With PBEsol, we obtain for Al_Ge in Ge (net charge -1 e) an Al–Ge interatomic distance (4 closest Ge neighbours) of 2.45 Å.
Calculations on Al on Si's site in zinc-blende GeSi (F-43m) (ordered model, charge -1) with PBEsol yield an Al–Ge interatomic distance (4 closest Ge neighbours) of 2.44 Å and a force constant k of the Al–Ge stretch (4 nearest Ge atoms) of 7.2 eV/Å².